Calculated properties

When thermal NiAl ALD on Al-terminated NiAl(100) with the nickel amidinate Ni(iPr-amd)2 as precursor and AlH(CH3)2 as the subsequent co-reactant (doses: 10 Pa for 2 s then 100 Pa for 10 s, with 5 s purges, iPr-amd: N,N'-diisopropylacetamidinate) is calculated with a mean-field microkinetic model on optB88-vdW//rev-vdW-DF2 (worse than guessing on published processes) (remark: this model missed its lab check; the model has no sink for the precursor's carbon, so any that stays limits growth; the cycles deposit an excess of the co-reactant's metal, with solid AlN favoured; the co-reactant alone keeps depositing its own metal), the net Al growth per cycle (200 °C) is 9800 atoms/nm², the net Ni growth per cycle (200 °C) is 0.00 atoms/nm², the net Al growth per cycle (300 °C) is 140000 atoms/nm² and the net Ni growth per cycle (300 °C) is 0.00 atoms/nm².